DFT results

- Ga3NPAs (#156), neutral As vacancy (VAs) (site 1 of 2), vs. pure elements, 36 atoms/cell: DFT (LDA) (remark: doubtful: it includes the strain energy of another functional's geometry) formation energy 2.19 eV
- CaF2-type Al2Pt, Sn atom occupying a Pt lattice site (SnPt), sublattice concentration 1/16: DFT-PBEsol DOS near E_F (about ±0.4 eV) 0.365 states/eV per atom
- calcium yttrium palladium silicide (CaYPd5Si2) (#123), La atom occupying an Y lattice site (LaY), sublattice concentration 1/4: DFT-HSE06 (remark: doubtful: it includes the strain energy of another functional's geometry) energy of substitution 0.23 eV
- Ba6Pt2Au (P-31m): DFT-HSE06 DOS near E_F (about ±0.2 eV) 0.577 states/eV per atom
- SrZrSe3 (Pnma), (010) surface, 3.9 Å film: r2SCAN+D3(BJ) (remark: doubtful: it includes the strain energy of another functional's geometry) surface energy 0.50 J/m2
- Hf3Ge2 (P4/mbm): vdW-DF-cx DOS near E_F (about ±0.4 eV) 0.669 states/eV per atom
- intermetallic Ti2FeIr (#225), (110) slab, 8.5 Å thick: DFT (LDA) magnetization M 0.00 μ_B/atom
- intermetallic Sr2CaIr (#62), neutral Xe interstitial defect (Xe_{i}), 32 atoms per supercell: HSE03 DOS near E_F (about ±0.4 eV) 0.467 states/eV per atom
- zirconium cobalt germanide (Zr4Co7Ge6) (#229), Fe atom occupying a Co lattice site (FeCo) (6-fold site), sublattice concentration 1/14: DFT-HSE06 DOS near E_F (about ±0.4 eV) 0.386 states/eV per atom
- Mg2AsPO7 (#8), neutral O vacancy (VO) (site 2 of 5), vs. pure elements, 55 atoms/cell: rMS-RPBEl (remark: doubtful: it includes the strain energy of another functional's geometry) formation energy 2.08 eV
- intermetallic Mg3Au2In (#26): DFT-r2SCAN DOS near E_F (about ±0.4 eV) 0.278 states/eV per atom
- intermetallic Zr2Zn3Ga3 (#47), Tl atom occupying a Ga lattice site (TlGa) (next to 2 Ga, 6 Zn and 4 Zr), sublattice concentration 1/12: WC (remark: doubtful: it includes the strain energy of another functional's geometry) energy of substitution 1.33 eV
- Zr3C2Si (#194), Ge atom occupying a Si lattice site (GeSi), sublattice concentration 1/8: rVV10 DOS near E_F (about ±0.4 eV) 0.294 states/eV per atom
- intermetallic Ti2Nb2Mo5 (#71): DFT-r2SCAN average bond length from Ti to its 14 closest atoms 2.969 Å
- magnesium mercury zinc sulfide (MgHgZn2S4) (#160), (11-20) slab, 7.8 Å thick: DFT-PBEsol electron affinity χ 3.97 eV
- bismuth indium fluoride (BiInF6) (#148): DFT-PBEsol V/N 18.4 Å³ per atom
- intermetallic BaCa3Al8 (#8), In atom occupying an Al lattice site (InAl) (site 2 of 4), sublattice concentration 1/24: DFT-HSE06 energy of substitution -0.03 eV
- Ir5Co3 (Cmmm), neutral Co-on-Ir antisite (site 1 of 3), 32-atom cell: DFT-PBEsol DOS near E_F (about ±0.4 eV) 1.336 states/eV per atom, spin polarisation in the vicinity of the Fermi level -0.71 %, net magnetic moment of the simulation cell (spin only) 11.86 μ_B, maximum local spin moment 1.275 μ_B
- Pt3TiS3Se5 (#8), neutral Se vacancy (VSe) (site 5 of 5), vs. pure elements, 24 atoms/cell: rVV10 formation energy 1.61 eV
- CoAu5InSn (Pm): DFT-PBEsol DOS near E_F (about ±0.4 eV) 0.606 states/eV per atom, spin polarisation in the vicinity of the Fermi level -41.93 %, maximum local spin moment 1.417 μ_B
- intermetallic Hf5Rh4Zn (#123), (101) slab, 12.9 Å thick: HISS DOS near E_F (about ±0.2 eV) 0.527 states/eV per atom
- barium platinum silicide (BaPt4Si4) (#87), (001) slab, 4.6 Å thick: r2SCAN+SOC (remark: doubtful) DOS near E_F (about ±0.2 eV) 0.367 states/eV per atom
- AlCrGaInO6 (#146): DFT-HSE06 magnetization M 0.30 μ_B/atom
- Rb2GeClI3 (Immm): DFT-PBEsol ΔH_f -1.27 eV atom⁻¹